DFT results

an N dangling bond (backed by two Si) near the interface of SiO2 on Si3N4, 5.1 Å into the amorphous Si3N4 from interface 1; HISS (remark: one site in one model; shallow levels aren't counted); stable charge state q at E_F = E_V (amorphous Si3N4) 0.00 e; most stable charge state when E_F lies at the CBM of a-Si3N4 -3 e